Computed values

Calculations on an Ir substitutional on Hf ($\mathrm{Ir_{Hf}}$) in monoclinic hafnium dioxide (net spin 0 μB at charge +1 and 1 μB at charge 0) with HISS (remark: the spin is unsure; a lower electronic state was found; the host also self-traps holes; such values missed their lab check) yield an E$_{em}$ for hole capture at q = 0 (vertical, if radiative) of 0.42 eV and a vertical optical transition energy for hole ionization at q = +1 of 3.57 eV.
Calculations on a Se substitutional on O ($\mathrm{Se_{O}}$) in alpha-quartz silicon dioxide (net spin 2 μB at charge +2 and 1 μB at charge +1, in a metastable form at charge +2) with DD-r2SCAN (remark: such values missed their lab check) yield a vertical emission energy for radiative electron capture at charge state +2 of 6.20 eV and a vertical optical transition energy for hole ionization at q = +2 of 4.38 eV.
With HSE06, we obtain for interstitial Si in β-Si3N4 (P63/m) (net spin 1 μB at charge -1 and 0 μB at charge -2) (remark: such energies were too low in their lab check) a vertical emission energy for radiative electron capture at charge state -1 of 0.27 eV, a vertical electron photoionization energy of the defect in charge state -2 of 2.77 eV, an E$_{em}$ for hole capture at q = -2 (vertical, if radiative) of 2.99 eV and a vertical optical transition energy for hole ionization at q = -1 of 5.50 eV.
With r²SCAN, we obtain for a Se substitutional on O ($\mathrm{Se_{O}}$) in α-aluminium oxide (net spin 1 μB at charge +3 and 0 μB at charge +2, in a metastable form at charge +3) (remark: one charge is never the lowest (negative U); such energies were too low in their lab check) a vertical emission energy for radiative electron capture at charge state +3 of 5.28 eV and a vertical optical transition energy for hole ionization at q = +3 of 1.87 eV.
Calculations on a Sb–Cl defect pair ($\mathrm{Sb_{Si}}$–$\mathrm{Cl_{i}}$) in elemental silicon (net spin 1 μB at charge +1 and 0 μB at charge 0, in a metastable form at charge +1) with DD-r2SCAN (remark: it has rearranged away from the named sites; one charge is never the lowest (negative U); the pair isn't bound at some charges; such values missed their lab check) yield a vertical emission energy for radiative electron capture at charge state +1 of 0.55 eV, a vertical electron photoionization energy of the defect in charge state 0 of 0.86 eV, an E$_{em}$ for hole capture at q = 0 (vertical, if radiative) of 0.29 eV and a vertical optical transition energy for hole ionization at q = +1 of 0.60 eV.
Calculations on a Mn substitutional on Hf ($\mathrm{Mn_{Hf}}$) in hafnium zirconate (Pc) (net spin 4 μB at charge -1 and 5 μB at charge -2) with r²SCAN (remark: such energies were too low in their lab check) yield a vertical emission energy for radiative electron capture at charge state -1 of 0.81 eV and a vertical electron photoionization energy of the defect in charge state -2 of 3.33 eV.
With HISS, we obtain for an As substitutional on O ($\mathrm{As_{O}}$) in beta-gallia (on the O site with 3 Ga neighbours at a mean 1.91 Å, net spin 1 μB at charge 0 and 0 μB at charge -1) (remark: one charge is never the lowest (negative U); the host also self-traps holes; such values missed their lab check) an E$_{em}$ for hole capture at q = -1 (vertical, if radiative) of 2.44 eV and a vertical optical transition energy for hole ionization at q = 0 of 4.81 eV.
With r²SCAN, we obtain for a Hg substitutional on Si ($\mathrm{Hg_{Si}}$) in 4H-carborundum (on the hexagonal site of Si, net spin 3 μB at charge +1 and 2 μB at charge 0) (remark: such energies were too low in their lab check) a vertical emission energy for radiative electron capture at charge state +1 of 2.09 eV, a vertical electron photoionization energy of the defect in charge state 0 of 2.56 eV and a vertical optical transition energy for hole ionization at q = +1 of 0.52 eV.
With HISS, we obtain for a Ti substitutional on Ga ($\mathrm{Ti_{Ga}}$) in gallium(III) nitride (net spin 0 μB at charge +1 and 1 μB at charge 0) (remark: such values missed their lab check) a vertical emission energy for radiative electron capture at charge state +1 of 0.29 eV, a vertical electron photoionization energy of the defect in charge state 0 of 1.92 eV, an E$_{em}$ for hole capture at q = 0 (vertical, if radiative) of 2.14 eV and a vertical optical transition energy for hole ionization at q = +1 of 3.77 eV.
With DD-r2SCAN, we obtain for a Mn substitutional on Zn ($\mathrm{Mn_{Zn}}$) in zinc(II) oxide (net spin 3 μB at charge +2 and 4 μB at charge +1) (remark: such values missed their lab check) a vertical emission energy for radiative electron capture at charge state +2 of 1.65 eV and a vertical optical transition energy for hole ionization at q = +2 of 1.69 eV.
Calculations on Ta on Ge's site in diamond-cubic Ge (Fd-3m) (net spin 1 μB at charge 0 and 2 μB at charge -1) with HSE06 (remark: such energies were too low in their lab check) yield a vertical emission energy for radiative electron capture at charge state 0 of 0.43 eV, a vertical electron photoionization energy of the defect in charge state -1 of 0.49 eV, an E$_{em}$ for hole capture at q = -1 (vertical, if radiative) of 0.30 eV and a vertical optical transition energy for hole ionization at q = 0 of 0.36 eV.
Calculations on an Al–vacancy defect pair ($\mathrm{Al_{Zn}}$–$\mathrm{V_{O}}$) in indium gallium zinc oxide (P2/m) (with its cations ordered, on the O site with 2 Ga + 2 Zn neighbours at a mean 2.03 Å, net spin 1 μB at charge +2 and 0 μB at charge +1, in a metastable form at charge +2) with r²SCAN (remark: one charge is never the lowest (negative U); the pair isn't bound at some charges; such energies were too low in their lab check) yield a vertical emission energy for radiative electron capture at charge state +2 of 0.11 eV and a vertical optical transition energy for hole ionization at q = +2 of 1.68 eV.
Calculations on S on O's site in monoclinic ZrO2 (P21/c) (on the O site with 3 Zr neighbours at a mean 2.09 Å, net spin 1 μB at charge +3 and 0 μB at charge +2, in a metastable form at charge +2) with HISS (remark: it has rearranged away from the named sites; one charge is never the lowest (negative U); the host also self-traps holes; such values missed their lab check) yield an E$_{em}$ for hole capture at q = +2 (vertical, if radiative) of 0.37 eV and a vertical optical transition energy for hole ionization at q = +3 of 2.68 eV.
With r²SCAN, we obtain for a Be–vacancy defect pair ($\mathrm{Be_{Al}}$–$\mathrm{V_{Al}}$) in aluminium nitride (net spin 0 μB at charge -2 and 1 μB at charge -3) (remark: the spin is unsure; may be a broken-symmetry spin state; the pair isn't bound at some charges; such energies were too low in their lab check) a vertical emission energy for radiative electron capture at charge state -2 of 1.92 eV, a vertical electron photoionization energy of the defect in charge state -3 of 3.08 eV, an E$_{em}$ for hole capture at q = -3 (vertical, if radiative) of 1.83 eV and a vertical optical transition energy for hole ionization at q = -2 of 2.99 eV.
With HISS, we obtain for Ni on C's site in C (Fd-3m) (net spin 0 μB at charge +2 and 1 μB at charge +1) (remark: such values missed their lab check) a vertical emission energy for radiative electron capture at charge state +2 of 5.43 eV, a vertical electron photoionization energy of the defect in charge state +1 of 5.97 eV and a vertical optical transition energy for hole ionization at q = +2 of 0.59 eV.